When MoBaO3 (Cmcm) is calculated with DFT (PBEsol), the magnetic moment is 0.25 μB per atom.
We ran LAK on VMoS4 (P-3m1) (+1% uniaxial strain along [1-100], other dimensions held) and found that its magnetic moment is 0.16 μB per atom.
When LiBSe2 (P3m1) (-1.5% biaxial strain in the (0001) plane) is calculated with MACE-MPA-0 (machine-learned potential), the minimum optical phonon frequency ω_min at the Γ point (imaginary modes negative) is 73.88 1/cm.
We ran DFT (PBEsol) on OsK2Cl5Br (I4mm) and found that its N(E) within ~0.2 eV of EF is 0.610 states/eV per atom, its near-EF spin polarization is -99.79 % and its maximum local spin moment is 1.438 μB.
We ran DFT (PBEsol) on In2NSb (P4/mmm) and found that its formation energy from the elements is 0.77 eV per atom.
When YHF2 (P4/mmm) is calculated with r2SCAN meta-GGA, the calculated direct band gap is 4.766 eV.
We ran SevenNet-l3i5 (machine-learned potential) on Zr2CaBaO6 (P4/mmm) and found that its mean atomic volume is 14.9 Å³/atom.
When Mo2TaCN2 (P-6m2) is calculated with PET-OMAD-S (machine-learned potential) (remark: without LO-TO splitting), the top zone-centre optical mode is 655 1/cm.
We ran r2SCAN meta-GGA on NbTiC2 (P4/mmm) and found that its N(E) within ~0.2 eV of EF is 0.307 states/eV per atom and its mean Fermi velocity ⟨vF⟩ is 6.615 10⁵ m/s.
Measurements on GaP (F-43m) find a hole mass of 0.5 m_e (298 K). When wurtzite GaP (P63mc) is calculated with r²SCAN+D4, the reciprocal of the direction-averaged inverse hole effective mass is 0.285 m_0.
We ran DFT (PBEsol) on Sn3Ge3N8 (Imm2) and found that its a is 6.103 Å, its lattice constant b is 6.161 Å, its c lattice constant is 8.648 Å, its theoretical density is 7.007 g/cc and its mean nearest-neighbor separation is 1.996 Å.
We ran HSE06@PBE on Ca6PAsCl6 (P4/mmm) and found that its calculated energy band gap is 2.93 eV.